Simulation summary

zinc-blende CdTe (F-43m), vacancy of Cd next to interstitial H, charge -1, atom: Te with 3 Cd at 2.78 to 2.79 Å, 2.6 Å from the defect by PBEsol ΔSCF on r2SCAN geometries (remark: such values missed their lab check, which had only other elements) => core-level Te 3d binding-energy shift (relative to the perfect crystal) -0.63 eV
CuAu-type As2GaIn, defect pair of a C-for-As substitution and a Te-for-As substitution, In and Ga in alternate (001) planes (the real alloy is mostly random), charge 0, atom: Te with 2 Ga at 2.74 to 2.85 Å and 2 In at 2.84 Å, part of the defect by HSE06 ΔSCF on r2SCAN geometries (remark: such values missed their lab check, which had only other elements; one k-point can split like atoms by about 0.3 eV) => core-level Te 3d binding-energy shift (relative to Te on As's site at charge +1) -0.34 eV
Si, defect pair of substitutional Se and substitutional Te, charge 0, atom: Te with 3 Si at 2.57 Å and 1 Se at 3.26 Å, part of the defect by PBEsol ΔSCF on r2SCAN geometries (remark: such values missed their lab check, which had only other elements; one k-point can split like atoms by about 0.3 eV; less sure, as charge may have moved towards the hole) => core-level Te 3d binding-energy shift (relative to Te on Si's site at charge +2) -1.48 eV